Simulation summary

Crystal, Symmetry, Case, Method, Remark, Result
Fm-3m BaO(100) on F-43m SiC(100), -, -, r²SCAN+rVV10, -, shortest nearest-neighbour distance across the interface 2.82 Å
cubic SrS (100)/cubic PbSe (100) junction, -, -, r²SCAN+rVV10, -, work of separation W_sep 0.898 J/m2; shortest nearest-neighbour distance across the interface 3.04 Å; interface dipole -1.02 eV
cubic Ag (100)/hexagonal CuScO2 (10-10) junction, -, -, r²SCAN+rVV10, -, shortest nearest-neighbour distance across the interface 2.34 Å; interface dipole 0.546 eV
cubic ZnSe (110)/monoclinic Sb2AsS2 (20-1) junction, -, -, r²SCAN+rVV10, -, work of separation W_sep 0.281 J/m2; shortest nearest-neighbour distance across the interface 3.30 Å; interface dipole -0.187 eV
R32 Ni3S2(10-11) on Fm-3m VN(100), -, -, r²SCAN+rVV10, -, work of separation W_sep 1.46 J/m2; shortest nearest-neighbour distance across the interface 2.04 Å; contact potential 0.866 eV
cubic Al (110)/tetragonal NbBO4 (100) junction, -, -, r²SCAN+rVV10, -, shortest nearest-neighbour distance across the interface 1.77 Å; interface dipole -0.808 eV
cubic BN (110) with a hexagonal Zr (0001) overlayer, -, -, r²SCAN+rVV10 with HSE06 band edges, this method failed a lab check: a barrier's change between two metals on one substrate, n-type Schottky barrier height 3.07 eV; p-type Schottky barrier height 2.72 eV
cubic Co2FeSi (110)/cubic Au (110) junction, -, -, r²SCAN+rVV10, -, work of separation W_sep 3.00 J/m2; shortest nearest-neighbour distance across the interface 2.56 Å; contact potential -0.258 eV
"tetragonal AlInAs2 (001) [zincblende (100)]/cubic GaAs (100) junction, lattice match 2", -, -, r²SCAN+rVV10, -, work of separation W_sep 2.15 J/m2; shortest nearest-neighbour distance across the interface 2.44 Å; interface dipole -0.388 eV
"hexagonal MnTe (0001) with a cubic Al (111) overlayer, lattice match 2", -, -, r²SCAN+rVV10 with HSE06 band edges, this method failed a lab check: a barrier's change between two metals on one substrate, n-type Schottky barrier height 0.567 eV; p-type Schottky barrier height 0.498 eV
Pm-3m Ni3Si(110) on I-42d AgGaS2(101), -, -, r²SCAN+rVV10, -, shortest nearest-neighbour distance across the interface 2.15 Å; interface dipole -0.862 eV
interface of LaScO3 with CaZr0.75Ti0.25O3 (substrate: LaScO3(001)), -, -, a dielectric-dependent hybrid + SOC, -, Ev(LaScO3) - Ev(CaZr0.75Ti0.25O3) 0.280 eV; calculated Eg(LaScO3) 6.17 eV; calculated Eg(CaZr0.75Ti0.25O3) 4.84 eV
InTc/amorphous Al2O3 stack, -, -, r2SCAN, a learned potential made the glass, metal work function after separation from the dielectric 4.13 eV; unrelaxed W_sep 0.557 J/m2
tetragonal Bi2O2Te (112)/tetragonal La2Pd2O5 (100), -, -, r²SCAN+rVV10 with HSE06 band edges, -, Ev(Bi2O2Te) - Ev(La2Pd2O5) 1.58 eV; Ec(Bi2O2Te) - Ec(La2Pd2O5) -1.08 eV
P21/m ZrS3(001) on P-3m1 ZrS2(0001), -, -, r²SCAN+rVV10 with HSE06 band edges, -, Ev(ZrS3) - Ev(ZrS2) 0.0586 eV; Ec(ZrS3) - Ec(ZrS2) 0.354 eV
cubic ScAl3 (110)/monoclinic AlWO4 (20-1) junction, -, -, r²SCAN+rVV10, this method failed a lab check: work of separation, work of separation W_sep 1.90 J/m2
calcite-type AlBO3, R-3c, species: O2, r2SCAN, -, decomposition energy per O2 released 8.32 eV per molecule; first-step weight loss due to O2 release 12.4 %
F-43m GaN(110) on I41/amd TiO2(101), -, -, r²SCAN+rVV10, -, work of separation W_sep 0.800 J/m2; shortest nearest-neighbour distance across the interface 1.91 Å; interface dipole -0.142 eV
orthorhombic ScAlN2 (100) [wurtzite (11-20)]/orthorhombic OsP2 (001), -, -, r²SCAN+rVV10 with HSE06 band edges, -, Ev(ScAlN2) - Ev(OsP2) -1.61 eV; Ec(ScAlN2) - Ec(OsP2) 1.22 eV
hexagonal Pd2Si (10-10)/tetragonal BaTiO3 (110) junction, -, -, r²SCAN+rVV10, this method failed a lab check: work of separation, work of separation W_sep 1.13 J/m2
Fm-3m Rh(100) on P-4m2 AlInAs2(001) [zincblende (100)], -, -, r²SCAN+rVV10 with HSE06 band edges, this method failed a lab check: a barrier's change between two metals on one substrate, n-type Schottky barrier height 0.574 eV; p-type Schottky barrier height 0.824 eV
orthorhombic SrZrO3 (001)/cubic ScNiSb (110) junction, -, -, r²SCAN+rVV10, -, work of separation W_sep 2.11 J/m2; shortest nearest-neighbour distance across the interface 1.95 Å; interface dipole -1.02 eV
In0.75Ga0.25P/Al0.0625Ga0.9375As on GaAs(001), -, -, HSE06 + SOC, -, Ec(Al0.0625Ga0.9375As) - Ec(In0.75Ga0.25P) 0.0972 eV; Ev(In0.75Ga0.25P) - Ev(Al0.0625Ga0.9375As) -0.339 eV; calculated Eg(In0.75Ga0.25P) 1.61 eV; calculated Eg(Al0.0625Ga0.9375As) 1.37 eV
interface of NaNbO3 with LaAlO3 (substrate: LaAlO3(001)), -, -, a dielectric-dependent hybrid + SOC, this method failed a lab check: barrier for electrons, Ec(LaAlO3) - Ec(NaNbO3) 2.24 eV